compound, symmetry, system, method, remark, substitution energy [eV]
Na3B20, P2/m, "C substituting for B (site 2 of 6), 1 in 40", r2SCAN+rVV10, -, -0.73
Zn₂Hg₂SeTe₃, Pm, "Se-site I (ISe) (site 1 of 2), 1 out of 4", LDA, doubtful: it includes the strain energy of another functional's geometry, 0.42
Ti₂Hf₃C₅, C2/m, "Ti-site Nb (NbTi), 1 out of 6", OFR2, doubtful: it includes the strain energy of another functional's geometry, 0.15
Y₃GeTe₂, C2/m, "Y-site Lu (LuY) (site 2 of 2), 1 out of 18", rev-vdW-DF2, doubtful: it includes the strain energy of another functional's geometry, 0.43
V3Mo4, R-3, "Cr substituting for Mo (next to 2 Mo and 6 V), 1 in 16", r²SCAN, -, 0.56
AsP, R3̄m, "P-site S (SP), 1 out of 26", r2SCAN+D3(BJ), -, 0.94
As2Se5, Fdd2, "P substituting for Se (next to 1 As and 1 Se), 1 in 20", GGA-PBEsol, -, 1.13
GaZnIrTi, F4̄3m, "Ga-site Sn (SnGa), 1 out of 8", WC, doubtful: it includes the strain energy of another functional's geometry, 1.03
HfGe₃O₈, P2/m, "Ge-site Si (SiGe) (site 2 of 2), 1 out of 12", SOGGA11, doubtful: it includes the strain energy of another functional's geometry, -2.46
Pd7ZnAs2Te2, C2/m, "Ni substituting for Pd (6-fold site), 1 in 28", HSE, doubtful: it includes the strain energy of another functional's geometry, 0.46
Ce5Si3, I4/mcm, "Sn substituting for Si (10-fold site), 1 in 12", r²SCAN, doubtful: it includes the strain energy of another functional's geometry, 0.05
Au₅Ca₄Si₃, Cm, "Si-site Ge (GeSi) (site 3 of 3), 1 out of 9", r2SCAN+D3(BJ), -, -0.14